Computed values

With PBEsol on r²SCAN geometries, we obtain for vacancy-mediated migration of Li in AlSc [#221] (Sc-site substitutional–vacancy pair, vacancy also on the Sc site) (remark: the same calculation in r2SCAN missed its lab check; the whole cell distorts, so it may depend on the cell's size; an upper bound) an Ea for diffusion at constant cv of 1.75 eV.